Computed values

formula & space group & case & functional & mean outward shift of the defect site's first shell of neighbours [Å] & largest shift of a host atom [Å] \\
\hline
Sn5Ge4Si3 & Pm & neutral silicon vacancy defect (Vac_Si) (next to 4 Sn), 24-atom cell & r2SCAN & -0.407 & 1.183 \\
CrPO4F & C2/c & neutral antisite chromium on the phosphorus sublattice (Cr_P), 28-atom cell & r2SCAN & 0.096 & 0.177 \\